Simulation summary

Within DFT (r2SCAN), a Mg atom occupying an Al lattice site complexed with a N monovacancy in wurtzite aluminum nitride in #186 (charge 0, atom: Al with 3 N at 1.87 to 1.89 Å, 1.9 Å from the defect) (remark: the vacancy's electrons may be shared out unevenly) is found to have an Al Bader charge q (ground state) of 1.78 e and a Bader charge difference Δq of Al (defective minus pristine crystal) of -0.62 e. Within r²SCAN on r²SCAN+rVV10 geometries, a surface Al atom (bonded to 3 O, and to N of the adsorbate; 0.2 Å above the adsorbate-free surface's top heavy atom) beside intact adsorbed N2 on bare (0001) surface of α-Al2O3 (θ = 0.73 nm⁻²) is found to have a ground-state QTAIM charge of Al of 2.47 e and a q_Bader(Al) with the core hole (hole charge included) of 2.95 e. An Al atom (in C2H7AlN; bonded to N and C, and to 2 O of the surface) of the adsorbed product of the step O-AlEt2* + NH3 → O-AlEt(NH2)* + C2H6 (earlier: AlEt3 monomer binds at O-H and loses Et as C2H6) on α-cristobalite SiO2(101) with 4.9 single silanols per nm² (coverage 0.61 per nm²) was studied in r²SCAN on r²SCAN+rVV10 geometries (remark: the product may have lower forms), where its ground-state QTAIM charge of Al equals 2.40 e, its q_Bader(Al) with the core hole (hole charge included) equals 2.69 e and its screening electrons gained by the adsorbate with the core hole (Bader count, which overstates charge transfer) equals 0.25. an excess Al atom in BPSG with B:P:Si = 3:2:14 (0 charge state, average over supercells) was studied in DFT (r2SCAN) (remark: the glass is a bond-switching model), where its Bader charge of Al at the start of migration equals 2.59 e, its net magnetic moment (spin) before the hop equals 1 μB, its first-neighbor distance of Al at the starting point of the migration path equals 1.71 Å and its strain energy of the amorphous host at the initial state of the hop equals 10.02 eV. Within r²SCAN on r²SCAN+rVV10 geometries, an Al atom (bonded to 2 C and Cl, and to O of the surface) of intact adsorbed AlMe2Cl on bare amorphous InGaZnO4 (coverage 0.86 per nm²) (remark: one small patch, and a learned potential made the glass; at best metastable, as a reacted form is lower) is found to have a ground-state QTAIM charge of Al of 2.32 e, a q_Bader(Al) with the core hole (hole charge included) of 2.44 e and a screening electrons gained by the adsorbate with the core hole (Bader count, which overstates charge transfer) of 0.20. Within r²SCAN on r²SCAN+rVV10 geometries, a surface Al atom (bonded to 6 Ru and 4 Al, and to C of the adsorbate; level with the adsorbate-free surface's top heavy atom) beside reacted GaMe3 (split into CH3Ga (on Ru), CH3 (on Ru) and CH3 (on Al and Ru)) on clean (110)-oriented RuAl surface (θ = 1.00 nm⁻²) (remark: other products may be lower) is found to have a ground-state QTAIM charge of Al of 1.92 e and a q_Bader(Al) with the core hole (hole charge included) of 0.58 e. A surface Al atom (bonded to 9 Al, and to Mo of the adsorbate; 0.3 Å below the adsorbate-free surface's top heavy atom) beside the adsorbed product of the step MoF6 → MoF5* + F* on bare Al(111) surface (θ = 0.91 nm⁻²) was studied in r²SCAN on r²SCAN+rVV10 geometries (remark: the product may have lower forms), where its ground-state QTAIM charge of Al equals -0.41 e and its q_Bader(Al) with the core hole (hole charge included) equals -1.99 e. Within DFT (r2SCAN), Al_i in amorphous Al2SiO5 (+3 charge state, average over supercells) (remark: a learned potential made the glass) is found to have a Bader charge of Al at the start of migration of 2.59 e, a net magnetic moment (spin) before the hop of 0 μB, a first-neighbor distance of Al at the starting point of the migration path of 1.77 Å and a strain energy of the amorphous host at the initial state of the hop of 6.87 eV. Al replacing Ru at the peak of the γ-surface path for a 1/3[1-100] displacement on (0001) in ruthenium in #194 was studied in DFT (r2SCAN), where its Q_Bader(Al), site nearest the fault plane equals 1.92 e, its nearest-neighbour distance of Al at the site closest to the fault plane equals 2.628 Å, its Bader charge of Al far from the fault equals 2.06 e, its nearest-neighbor distance of Al far from the fault equals 2.665 Å and its relaxation volume far from the fault equals 0.6 Å3. Within r²SCAN on r²SCAN+rVV10 geometries, an Al atom (bonded to 3 C, and to N of the surface) of intact adsorbed AlEt3 on clean (100)-oriented TiN surface (θ = 0.86 nm⁻²) is found to have a ground-state QTAIM charge of Al of 2.29 e. Within r²SCAN on r²SCAN+rVV10 geometries, an Al atom (in AlCl; bonded to Cl, and to 4 W of the surface) of reacted AlCl3 (split into AlCl (on W) and 2 × Cl (on W)) on bare W(110) (coverage 0.88 per nm²) (remark: other products may be lower) is found to have a ground-state QTAIM charge of Al of 1.52 e, a q_Bader(Al) with the core hole (hole charge included) of 0.36 e and a screening electrons gained by the adsorbate with the core hole (Bader count, which overstates charge transfer) of 2.02. Within r²SCAN+rVV10, one Al atom on a perfect, vacancy-free 1T-HfS2 ML sheet (freestanding) (where the atom settles on the sheet) is found to have a net Bader charge of Al of 1.06 e and a shortest Al-S distance of 2.56 Å.